Task: estimate the r²SCAN+rVV10 result for the reaction Al(NH2)2* + F* → Al vacancy + AlF(NH2)2(g) at a top Al atom (originally bonded to 3 O and 3 F) on fluorinated α-Al2O3(0001), with 15.3 F per nm² (1.37 nm² cell) (remark: not checked against measurements; a state may be metastable).
Answer: desorption energy of the volatile etch product 4.97 eV